m-HfO2(-111) with surface hydroxyls present as bridging OH (2.3 nm⁻²) and terminal OH (2.3 nm⁻²), reaction O-H* + MoF6 → O-MoF5* + HF (with that O pulled off the surface), lateral cell area: 1.31 nm² by optB88-vdW//r²SCAN+rVV10 (remark: r2SCAN+rVV10 missed its lab check on barriers; a lower path may exist) -> transition-state energy referenced to the reactants at infinite separation -1.53 eV
α-cristobalite SiO2(101) with a surface Si-H density of 4.9 nm⁻², Mo(CO)6 adsorbed, cell footprint 1.63 nm², gas pressure set to 10 Pa by transition-state theory on ωB97M-V//r²SCAN+rVV10 (remark: not checked against measurements) -> log10 of the fractional coverage of physisorbed or chemisorbed intact molecules in equilibrium with the gas at 250 °C, not counting reactions -9.1
Ru(0001) surface with a full monolayer of hydrogen adsorbed at fcc sites, MoF6 adsorbed, cell footprint 1.01 nm², gas pressure set to 10 Pa by transition-state theory on r²SCAN+rVV10 (remark: not checked against measurements; a structure isn't fully relaxed; another reaction may be faster) -> log10 of the fractional coverage of physisorbed or chemisorbed intact molecules in equilibrium with the gas at 250 °C, not counting reactions -6.0
bare TiN(100), reaction Mo(CO)6 → Mo(CO)5* + CO* at a full inhibitor layer of 1,2,4-triazole (bound by triazole → C2H2N3* + ½ H2; 5.6 per nm²), 1.78 nm² cell by optB88-vdW//r²SCAN+rVV10 (remark: not checked against measurements; from a constrained structure, not a true saddle; its electronic state is in doubt) -> transition-state energy referenced to the reactants at infinite separation 3.79 eV, Ea from the adsorbed state 4.53 eV, ΔETS, inhibited minus uninhibited surface, each at its best site 4.61 eV